Computed values

The reaction O-H* + Ru(dmpd)2 → O-Ru(dmpd)* + Hdmpd (Ru(dmpd)2 = bis(2,4-dimethylpentadienyl)ruthenium) on amorphous SiO2 with 4.1 OH per nm² (1.45 nm² cell) was studied in HSE06-D3(BJ)//r²SCAN+rVV10 (remark: r2SCAN+rVV10 missed its lab check on barriers; a higher saddle may lie on the way; a lower path may exist; one patch of a glass that a learned potential made; the saddle may be that of another motion; the slab has a lower form), where its activation barrier (from the adsorbed state) equals 1.55 eV and its transition-state energy (relative to the separated reactants) equals 0.18 eV.
Within HSE06 on r²SCAN geometries, an O atom (bonded to 2 In, 1 Ga and 1 Zn; 3.68 Å from the defect) at interstitial H (charge -1; as a hydroxyl; nearest metals In at 2.6 Å, Ga at 2.6 Å, Ga at 3.1 Å, In at 3.3 Å and Ga at 3.4 Å) in amorphous InGaZnO4 of low density (5.53 g/cm³) (remark: such values missed their lab check; a learned potential made the glass; metals trap two of the electrons, and in HSE06 such forms are almost never as stable as charge +1) is found to have a quadrupole coupling C_Q of ¹⁷O of -2.28 MHz.
Within r²SCAN+rVV10, 2,2,6,6-tetramethyl-3,5-heptanedione (enol) adsorbed on Si(100)-(2×1), with one H on each dimer atom (coverage 0.42 per nm², reacted: C11H21O2 (with H from the surface, on Si)) (remark: not checked against measurements; other products may be lower) is found to have a reactive adsorption energy from the gas (negative if exothermic) of -1.30 eV.
The removal of one surface atom as HfBr4(g) on hydroxylated monoclinic HfO2(001), with 7.6 bridging OH per nm², after replacing 7.6 OH per nm² by Br (1.05 nm² cell) was studied in HSE06//r²SCAN+rVV10 (remark: not checked against measurements; an upper bound), where its removal energy (at the easiest site found, with any ligands taken from the surface) equals 0.57 eV.